Simulation summary

YFe4Ge2 (space group Pnnm, no. 58)
functional: r²SCAN
formation energy from the elements: -0.30 eV per atom

RbNaS (space group P4/nmm, no. 129)
functional: r²SCAN+rVV10
formation energy from the elements: -1.30 eV per atom